{"compound": "SiO2 (amorphous, surface OH: 4.1 nm⁻²)", "system": "band of the Si-O stretch of OH bonded to Si (the higher in wavenumber of 2 such; 2 modes per cell) at the reacting site after the step O-H* + SiMe3(NC4H8) → O-SiMe2(NC4H8)* + CH4, A_cell = 1.5 nm²", "method": "r2SCAN+rVV10", "remark": "such values missed their lab check in r2SCAN+rVV10; one small patch, and a learned potential made the glass; the product may have lower forms", "harmonic wavenumber of the band's lowest mode [cm-1]": 979, "harmonic wavenumber of the band's highest mode [cm-1]": 1004}